DFT results

1. C6H8Cl6Cu2N4 in P-1, -0.8% biaxial strain in the (001) plane: rVV10 (remark: not the ground state; doubtful: the gap is so narrow that the bands may be inverted) orientationally averaged effective hole mass (harmonic average) 1.479 m₀
2. Li2SiSeO6 in R3, No. 146: HSE06 calculated E_g 5.62 eV
3. Ba2FePbO6 in P4/mmm, No. 123: PBEsol electronic density of states near the Fermi level (within about 0.2 eV) 0.100 states/eV per atom, DOS spin polarization near E_F -3.72 %, highest spin moment of any atom 2.860 Bohr magnetons
4. infinite-layer SrCuO2 in P4/mmm, No. 123, uniaxially strained by +1.5% along [001]: HSE06 mean atomic volume 13.3 Å³/atom
5. Co2Ir4GaAl in P4/mmm, No. 123: r2SCAN+rVV10 ΔE_f -0.32 eV/atom
6. ZnGa2SeTe3 in C2, No. 5: PET-OMAD-S (machine-learned potential) transverse wave speed c_T in a polycrystalline solid 1.968 km/s, θ_D from the mean sound velocity 213.7 K
7. Zr4NiGa in P4/mcc, at 9 GPa: PET-OMat-S (machine-learned potential) mean atomic volume 18.0 Å³/atom
8. MnNi5Ga6 in Immm, No. 71: PBEsol (remark: not the ground state) net magnetic moment μ 0.15 μB/atom
9. FeCo2Ni2 in R3m: PBEsol (remark: without LO-TO splitting) maximum zone-center phonon frequency (no LO-TO splitting) 293 cm⁻¹
10. MoAg in Pm-3m, No. 221: TPSS electronic density of states near the Fermi level (within about 0.2 eV) 1.339 states/eV per atom, avg. Fermi velocity v_F 4.084 10⁵ m/s
11. Sr4Zr3O10 in I4/mmm, No. 139, uniaxially strained by +2% along [100]: TM CBM effective mass 0.53 m₀
12. Ge4Te3Se in Pm-3m: rMS-RPBEl ΔE_f -0.05 eV/atom